Relaxed structures from a DFT study of dmbd adsorbed on Al/Ru-terminated RuAl(110)

They can include metastable forms and reference structures, such as a clean host or a free molecule. Learned potentials proposed many of the starting structures, and made any amorphous part.

A slab (Al32C6H10Ru32), relaxed in rev-vdW-DF2 with the first 32 atoms held:
80
Lattice="10.3674 0 0 -3.4558 9.7744 0 0 0 22.5" pbc="T T F"
Ru 0.864 1.222 6
Al 3.456 1.222 6
Ru 6.048 1.222 6
Al 8.639 1.222 6
Al 0 3.665 6
Ru 2.592 3.665 6
Al 5.184 3.665 6
Ru 7.776 3.665 6
Ru -0.864 6.109 6
Al 1.728 6.109 6
Ru 4.32 6.109 6
Al 6.912 6.109 6
Al -1.728 8.553 6
Ru 0.864 8.553 6
Al 3.456 8.553 6
Ru 6.048 8.553 6
Al 0 0 8.116
Ru 2.592 0 8.116
Al 5.184 0 8.116
Ru 7.776 0 8.116
Ru -0.864 2.444 8.116
Al 1.728 2.444 8.116
Ru 4.32 2.444 8.116
Al 6.912 2.444 8.116
Al -1.728 4.887 8.116
Ru 0.864 4.887 8.116
Al 3.456 4.887 8.116
Ru 6.048 4.887 8.116
Ru -2.592 7.331 8.116
Al 0 7.331 8.116
Ru 2.592 7.331 8.116
Al 5.184 7.331 8.116
Ru 0.867 1.218 10.207
Al 3.459 1.24 10.23
Ru 6.037 1.221 10.206
Al 8.641 1.218 10.203
Al 0 3.665 10.21
Ru 2.599 3.659 10.207
Ru 7.77 3.671 10.208
Ru -0.867 6.112 10.207
Al 1.727 6.112 10.203
Ru 4.331 6.109 10.206
Al 6.908 6.09 10.23
Ru 6.055 8.545 10.213
Al -1.728 8.553 10.218
Ru 0.857 8.559 10.213
Al 3.456 8.553 10.21
Al 5.184 3.665 10.293
Ru 2.603 0.004 12.291
Al 5.203 0.03 12.341
Ru -0.856 2.426 12.289
Al 1.724 2.449 12.319
Al 6.917 2.44 12.259
Al -1.724 4.881 12.32
Ru 0.856 4.904 12.289
Al 3.45 4.892 12.259
Al -0.023 7.341 12.349
Ru 2.566 7.344 12.29
Al 5.165 7.3 12.342
Ru 7.765 7.326 12.291
Al -3.433 9.764 12.349
Ru 4.346 9.761 12.29
Ru 4.295 2.441 12.521
Ru 6.071 4.888 12.522
C 4.657 1.813 14.625
C 4.563 3.24 14.601
C 5.805 4.084 14.602
C 5.71 5.511 14.629
H 5.618 1.326 14.809
H 4.75 5.998 14.813
H 7.355 2.516 14.876
H 3.014 4.808 14.877
H 3.813 1.263 15.05
H 6.554 6.06 15.055
H 2.482 3.156 15.22
H 7.886 4.169 15.222
C 7.027 3.486 15.288
C 3.341 3.838 15.288
H 6.79 3.324 16.357
H 3.578 4 16.357

A slab (Al32C6H10Ru32), relaxed in rev-vdW-DF2 with the first 32 atoms held:
80
Lattice="10.3674 0 0 -3.4558 9.7744 0 0 0 22.5" pbc="T T F"
Ru 0.864 1.222 6
Al 3.456 1.222 6
Ru 6.048 1.222 6
Al 8.639 1.222 6
Al 0 3.665 6
Ru 2.592 3.665 6
Al 5.184 3.665 6
Ru 7.776 3.665 6
Ru -0.864 6.109 6
Al 1.728 6.109 6
Ru 4.32 6.109 6
Al 6.912 6.109 6
Al -1.728 8.553 6
Ru 0.864 8.553 6
Al 3.456 8.553 6
Ru 6.048 8.553 6
Al 0 0 8.116
Ru 2.592 0 8.116
Al 5.184 0 8.116
Ru 7.776 0 8.116
Ru -0.864 2.444 8.116
Al 1.728 2.444 8.116
Ru 4.32 2.444 8.116
Al 6.912 2.444 8.116
Al -1.728 4.887 8.116
Ru 0.864 4.887 8.116
Al 3.456 4.887 8.116
Ru 6.048 4.887 8.116
Ru -2.592 7.331 8.116
Al 0 7.331 8.116
Ru 2.592 7.331 8.116
Al 5.184 7.331 8.116
Ru 0.862 1.232 10.198
Al 3.463 1.209 10.205
Ru 6.054 1.217 10.211
Al 8.652 1.226 10.248
Ru 7.791 3.648 10.196
Ru 2.583 3.672 10.221
Al 5.198 3.664 10.205
Ru -0.873 6.115 10.205
Ru 4.31 6.108 10.198
Al 6.896 6.097 10.205
Ru 0.886 8.544 10.196
Al 3.456 8.54 10.248
Al -1.722 8.572 10.205
Ru 6.05 8.551 10.211
Al 0.008 3.687 10.253
Al 1.71 6.095 10.254
Ru 2.598 0.015 12.301
Al -0.006 0.06 12.349
Al 1.801 2.432 12.268
Ru 4.379 2.402 12.29
Al 6.977 2.444 12.345
Al 3.492 4.823 12.269
Ru 6.036 4.876 12.302
Al 8.574 4.946 12.252
Al 5.125 7.316 12.349
Al -0.078 7.374 12.253
Ru 7.707 7.379 12.276
Al 1.749 9.713 12.344
Ru 4.325 9.771 12.307
Ru -0.809 2.523 12.372
Ru 2.535 7.253 12.372
Ru 0.794 4.936 12.699
C 0.531 3.36 14.262
C 2.192 5.714 14.262
H -0.225 2.515 14.357
H 2.733 6.711 14.356
H 1.492 3.005 14.671
H 2.849 4.928 14.671
C 0 4.625 14.763
C 0.822 5.79 14.762
H 8.398 5.537 15.082
H -0.704 7.332 15.091
H 8.428 3.764 15.182
H 0.975 7.91 15.173
C -1.365 4.674 15.401
C 0.317 7.06 15.401
H -1.238 4.747 16.497
H 0.303 6.92 16.497

A slab (Al32C6H10Ru32), relaxed in rev-vdW-DF2 with the first 32 atoms held:
80
Lattice="10.3674 0 0 -3.4558 9.7744 0 0 0 22.5" pbc="T T F"
Ru 0.864 1.222 6
Al 3.456 1.222 6
Ru 6.048 1.222 6
Al 8.639 1.222 6
Al 0 3.665 6
Ru 2.592 3.665 6
Al 5.184 3.665 6
Ru 7.776 3.665 6
Ru -0.864 6.109 6
Al 1.728 6.109 6
Ru 4.32 6.109 6
Al 6.912 6.109 6
Al -1.728 8.553 6
Ru 0.864 8.553 6
Al 3.456 8.553 6
Ru 6.048 8.553 6
Al 0 0 8.116
Ru 2.592 0 8.116
Al 5.184 0 8.116
Ru 7.776 0 8.116
Ru -0.864 2.444 8.116
Al 1.728 2.444 8.116
Ru 4.32 2.444 8.116
Al 6.912 2.444 8.116
Al -1.728 4.887 8.116
Ru 0.864 4.887 8.116
Al 3.456 4.887 8.116
Ru 6.048 4.887 8.116
Ru -2.592 7.331 8.116
Al 0 7.331 8.116
Ru 2.592 7.331 8.116
Al 5.184 7.331 8.116
Ru 0.861 1.225 10.213
Al 3.455 1.232 10.198
Ru 6.062 1.217 10.217
Al 8.641 1.222 10.204
Al 0.01 3.676 10.235
Ru 2.584 3.668 10.201
Al 5.186 3.663 10.211
Ru 7.782 3.664 10.216
Ru -0.86 6.099 10.201
Al 1.725 6.115 10.243
Ru 4.309 6.119 10.205
Al 6.915 6.11 10.2
Al -1.741 8.549 10.211
Ru 0.863 8.555 10.202
Ru 6.034 8.56 10.212
Al 3.442 8.545 10.284
Ru 2.575 0.039 12.283
Ru 4.32 2.416 12.29
Al 6.908 2.426 12.349
Ru 9.491 2.406 12.287
Al 1.709 2.488 12.345
Al 3.526 4.855 12.271
Ru 6.104 4.877 12.288
Al 5.172 7.297 12.277
Ru 7.757 7.306 12.295
Al -0.056 7.372 12.269
Al -3.449 9.753 12.348
Al 1.718 9.755 12.266
Al -1.664 4.869 12.35
Ru 0.921 4.929 12.375
Ru 4.332 9.736 12.459
Ru 2.528 7.288 12.597
C 1.511 6.386 14.373
H 1.457 5.287 14.563
C 2.791 8.471 14.623
C 4.048 9.223 14.559
H 0.599 6.886 14.711
C 2.787 7.013 14.688
H 5.099 0.535 14.906
H 4.941 8.678 14.884
H 7.457 0.438 15.036
H 0.631 8.854 14.989
H 3.822 5.157 15.106
H 4.896 6.568 15.1
C 1.629 9.252 15.222
C 3.884 6.227 15.364
H 1.751 9.242 16.321
H 3.774 6.316 16.462

A slab (Al32C6H10Ru32), relaxed in rev-vdW-DF2 with the first 32 atoms held:
80
Lattice="10.3674 0 0 -3.4558 9.7744 0 0 0 22.5" pbc="T T F"
Ru 0.864 1.222 6
Al 3.456 1.222 6
Ru 6.048 1.222 6
Al 8.639 1.222 6
Al 0 3.665 6
Ru 2.592 3.665 6
Al 5.184 3.665 6
Ru 7.776 3.665 6
Ru -0.864 6.109 6
Al 1.728 6.109 6
Ru 4.32 6.109 6
Al 6.912 6.109 6
Al -1.728 8.553 6
Ru 0.864 8.553 6
Al 3.456 8.553 6
Ru 6.048 8.553 6
Al 0 0 8.116
Ru 2.592 0 8.116
Al 5.184 0 8.116
Ru 7.776 0 8.116
Ru -0.864 2.444 8.116
Al 1.728 2.444 8.116
Ru 4.32 2.444 8.116
Al 6.912 2.444 8.116
Al -1.728 4.887 8.116
Ru 0.864 4.887 8.116
Al 3.456 4.887 8.116
Ru 6.048 4.887 8.116
Ru -2.592 7.331 8.116
Al 0 7.331 8.116
Ru 2.592 7.331 8.116
Al 5.184 7.331 8.116
Ru 0.873 1.216 10.221
Ru 6.032 1.239 10.196
Al 8.625 1.224 10.205
Al -0.007 3.679 10.205
Ru 2.594 3.655 10.198
Al 5.171 3.661 10.249
Ru 7.769 3.67 10.212
Ru -0.886 6.118 10.196
Al 1.721 6.09 10.205
Ru 4.316 6.111 10.211
Al 6.911 6.122 10.248
Ru 0.872 8.546 10.206
Al 3.471 8.565 10.205
Ru 6.057 8.554 10.198
Al 3.448 1.2 10.254
Al -1.71 8.567 10.253
Ru 7.786 0.011 12.302
Al 10.33 0.066 12.268
Al 6.846 2.442 12.345
Al 1.655 2.456 12.269
Ru 9.445 2.486 12.291
Al 3.461 4.826 12.35
Al -1.75 4.949 12.345
Ru 0.857 4.872 12.302
Ru 6.042 4.89 12.307
Al 0.077 7.288 12.253
Ru 2.66 7.282 12.276
Al 5.241 7.345 12.35
Al 1.793 9.715 12.253
Ru 4.265 2.363 12.374
Ru -2.536 7.409 12.372
Ru -0.795 9.725 12.701
C 2.929 1.525 14.264
C -2.199 8.952 14.261
H 3.69 2.366 14.356
H -2.744 7.957 14.354
H 1.97 1.887 14.672
H -2.855 9.74 14.668
C 3.452 0.258 14.767
C -0.831 8.871 14.765
H 0.684 7.317 15.093
H 1.958 9.105 15.091
H 5.399 1.105 15.184
H -1 6.755 15.181
C 4.817 0.201 15.407
C -0.334 7.599 15.405
H 4.689 0.133 16.502
H -0.315 7.743 16.501

A slab (Al32C6H10Ru32), relaxed in rev-vdW-DF2 with the first 32 atoms held:
80
Lattice="10.3674 0 0 -3.4558 9.7744 0 0 0 22.5" pbc="T T F"
Ru 0.864 1.222 6
Al 3.456 1.222 6
Ru 6.048 1.222 6
Al 8.639 1.222 6
Al 0 3.665 6
Ru 2.592 3.665 6
Al 5.184 3.665 6
Ru 7.776 3.665 6
Ru -0.864 6.109 6
Al 1.728 6.109 6
Ru 4.32 6.109 6
Al 6.912 6.109 6
Al -1.728 8.553 6
Ru 0.864 8.553 6
Al 3.456 8.553 6
Ru 6.048 8.553 6
Al 0 0 8.116
Ru 2.592 0 8.116
Al 5.184 0 8.116
Ru 7.776 0 8.116
Ru -0.864 2.444 8.116
Al 1.728 2.444 8.116
Ru 4.32 2.444 8.116
Al 6.912 2.444 8.116
Al -1.728 4.887 8.116
Ru 0.864 4.887 8.116
Al 3.456 4.887 8.116
Ru 6.048 4.887 8.116
Ru -2.592 7.331 8.116
Al 0 7.331 8.116
Ru 2.592 7.331 8.116
Al 5.184 7.331 8.116
Ru 0.865 1.222 10.234
Al 3.438 1.19 10.248
Ru 6.031 1.238 10.199
Al 8.627 1.206 10.201
Al 0.019 3.677 10.207
Ru 2.619 3.658 10.203
Al 5.201 3.685 10.214
Ru 7.791 3.656 10.206
Ru -0.887 6.112 10.208
Al 1.724 6.097 10.204
Ru 4.311 6.119 10.208
Al 6.903 6.095 10.192
Ru 6.061 8.533 10.204
Ru 0.861 8.551 10.219
Al 3.461 8.568 10.214
Al -1.718 8.566 10.292
Al 0.013 7.323 12.249
Al 5.201 0.005 12.292
Ru 7.78 0.022 12.31
Al 1.718 2.452 12.303
Ru 4.336 2.472 12.283
Al 6.888 2.468 12.339
Ru 9.466 2.459 12.276
Al -1.705 4.892 12.325
Ru 0.881 4.889 12.302
Al 3.479 4.887 12.34
Ru 6.081 4.937 12.297
Ru 2.609 7.318 12.289
Al 5.173 7.356 12.341
Al 6.893 9.772 12.254
Ru 7.765 7.34 12.459
Ru 2.632 0.038 12.609
C 1.758 1.048 14.425
C -2.131 7.927 14.489
H 0.731 0.737 14.655
H 1.91 2.102 14.702
C -0.8 8.535 14.657
C 2.858 0.177 14.759
H 0.113 6.57 14.909
H -2.188 6.913 14.916
H 1.295 7.897 14.944
H -2.96 8.544 14.861
H 4.225 1.813 15.098
H 4.997 0.219 15.24
C 0.267 7.616 15.221
C 4.069 0.774 15.434
H 0.194 7.642 16.325
H 3.911 0.794 16.529
